Crystal; Symmetry; System; Functional; Remark; Result
ordered Mg0.2Zn0.8S0.2Se0.8; R3m, no. 160; -; PBEsol; without LO-TO splitting; highest optical phonon frequency at Γ 333 cm⁻¹
MnV2; P-3m1, no. 164; -; SevenNet-l3i5 (machine-learned potential); -; "GH 61.71 GPa; Young's modulus (Voigt–Reuss–Hill average) 165.7 GPa; C11 300.6 GPa; C12 161.7 GPa; C13 95.28 GPa; C33 282.1 GPa"
(10-10)-oriented wurtzite SZn surface; -; 6.6-Å-thick slab; PBE+D3; doubtful: it includes the strain energy of another functional's geometry; surface energy per unit area 0.62 J/m^2
TiSnS4; P2/m; sheet, 1 layer; rev-vdW-DF2; -; vacuum work function 6.43 eV